With r2SCAN+rVV10, we obtain for Pb₃Mg₂Se₅ in R3̄m a net spin moment of 0.00 μB per atom. Calculations on CsTa₁₄W₂Si₁₆N₄₀ in C2 with r²SCAN yield a volume per atom of 13.0 Å3/atom. With HSE06 with spin-orbit coupling, we obtain for Ag₂Ga₂TeSe₃ in C2 a difference between the direct and fundamental band gaps (HSE06+SOC) of 0.00 eV and a HSE06 band gap reduction due to spin-orbit coupling of 0.10 eV. Calculations on MnSi₂(110) in Cmce with r²SCAN yield a WF of 4.94 eV. With r²SCAN, we obtain for the point defect Hᵢ in Ta₂VC₃ in P3̄m1 a binding energy for single-H insertion of -1.28 eV, a change in cell volume induced by one extra hydrogen atom of 2.6 Å3 and a change in total magnetic moment of the cell on adding one H atom of 0.15 Bohr magnetons. With HSE06, we obtain for Be3Al4As4Te3 in P63 a net spin moment of 0.00 μB per atom. Calculations on the point defect Li(Zn) in ZnInS₂Cl in P4̄ with the study of a defect (r2SCAN, against HSE06's band edges, with one trapped carrier's self-interaction removed) yield a defect formation energy for a midgap Fermi level, minimized over the allowed atomic chemical potentials of 0.67 eV. With r²SCAN, we obtain for L21 AgAuZn₂ a ρ_calc of 11.66 g cm⁻³, an E_compound − E_competing phases of -5 meV atom⁻¹, an energy of cohesion of 2.47 eV/atom and a DOS at E_F of 0.23 per eV per atom. With r²SCAN, we obtain for TaWMo in P4/nmm a calculated bandgap of 0.00 eV. With r2SCAN+rVV10, we obtain for As₂S₉(010) in C222₁ a γ_surf of 0.12 J/m². With r²SCAN, we obtain for Tl₇Sc₉O₂₄(111) in P1̄ a γ_surf of 0.77 J/m². With HSE06, we obtain for K₂LaTh₅O₁₁N in Cm a calculated electronic band gap E_g with SOC included of 3.83 eV, a ρ_calc of 7.20 g cm⁻³ and an E_compound − E_competing phases of 100 meV atom⁻¹. Calculations on the (110) surface of TiMnFe2Ni4Sb4 in P-42m with r²SCAN (remark: on the Ni side of (110), with the saddle 0.41 eV below the gas) yield a r2SCAN E_act for surface dissociation of NH₃ (gas-phase initial state) of 0.00 eV. Calculations on KNi2AlO6 in Cmcm with r2SCAN+U yield a bulk modulus of 75 GPa. With r2SCAN+U, we obtain for CaCeAlGeO₆ in R3 a ρ_calc of 5.89 g cm⁻³ and an E_compound − E_competing phases of 45 meV atom⁻¹. With r2SCAN+U (on a learned potential's structures, which DFT didn't relax again where its forces were small, with any size correction from that potential's own relaxations), we obtain for Sr₂V₃O₉ in Cc a lowest energy barrier for long-range migration of interstitial Cu of 0.79 eV. Calculations on TlBi4V5W4O32 in P1 with HSE06 yield a calculated bandgap of 2.04 eV. With r2SCAN+rVV10, we obtain for CuCdSCl in Pmmn a volume per atom of 21.6 Å3/atom. With r²SCAN, we obtain for TlAgThS₃ in Cmcm a ΔH_f of -1.32 eV/atom. Calculations on Sr₆HfO₈ in Fm3̄m with SCAN yield a net spin moment of 0.00 μB per atom. With r2SCAN+U, we obtain for K₁₆CoMo₇O₃₂ in Pm a G of 11 GPa and a modulus of elasticity in tension of 29 GPa. Calculations on TiInB in P6̄m2 with r²SCAN yield an E_compound − E_competing phases of 67 meV atom⁻¹ and a DOS at E_F of 0.46 per eV per atom. With r²SCAN, we obtain for Co3Ni2Al4Si2 in Immm a volume per atom of 11.9 Å3/atom. With r²SCAN, we obtain for Sn₃GeO₈(100) in Cmmm a γ_surf of 1.25 J/m².